DFT results

Ba2Ag intermetallic (#164) by r2SCAN meta-GGA -> enthalpy of formation -0.12 eV atom⁻¹